Computed values

We ran r²SCAN molecular dynamics on one impact of a neutral 25 eV Ne atom on bare W(110) (incident along the normal, aimed at a point 0.1 Å from the highest W atom, on a line that passes 0.10 Å from W at the top and 1.48 Å from W 2.1 Å below the top, slab at 0 K) (remark: one trajectory, not a mean) and found that its maximum depth d_max of Ne below the topmost host atom (negative above it) is -1.27 angstrom, its distance of closest approach between the projectile and any W atom is 1.30 angstrom and its highest recoil energy among the slab's tungsten atoms is 7.43 eV.